DFT results

amorphous InGaZnO$_4$ with a low mass density of 4.75 g cm⁻³, O atom (bonded to 1 In, 1 Ga and 1 Zn; 3.92 Å from the defect) (the higher in coupling of 2 such) at interstitial H (charge +1; as a hydroxyl; nearest metals Zn at 2.5 Å, Ga at 2.6 Å, Zn at 2.6 Å, In at 2.6 Å and In at 2.8 Å) / DFT-r2SCAN (remark: such values missed their lab check; a learned potential made the glass) / ¹⁷O quadrupole coupling constant (C_Q): 4.25 MHz / quadrupolar asymmetry parameter η$_Q$: 0.20
Si(100)-2×1 with the dangling bond of every dimer atom saturated by one F, etch step (*Si)2(*SiF)SiF + HF(g) → (*Si)(*SiF)SiF2 + *SiH (HF breaking the Si-Si back bond; doped with P; P in place of a subsurface Si, two bonds from the site), 1.18 nm² supercell / rev-vdW-DF2//r2SCAN+rVV10 (remark: r2SCAN+rVV10 missed its lab check on barriers; a state is metallic, and so sensitive to the k-mesh; for very heavy doping, and the dopant's effect is uncertain by about 0.1 eV) / barrier height ΔE‡ above the adsorbed pre-reaction complex: 1.57 eV / E(TS) − E(separated reactants): 1.18 eV / ΔE‡_rev: 1.69 eV